Simulation summary

When Ir3 Pt2 Rh1 (P3m1, trigonal) is calculated with MACE-MPA-0 (machine-learned potential), the c11 is 514.5 GPa, the c12 is 228.8 GPa, the c13 is 185.7 GPa, the c33 is 388.1 GPa and the c44 is -11.15 GPa.

We ran GGA-PBEsol on Fe2 O4 Yb1 (R-3m, rhombohedral) (remark: doubtful) and found that its ρ is 6.966 g cm⁻³ and its average distance from each atom to its closest neighbor is 1.951 Å.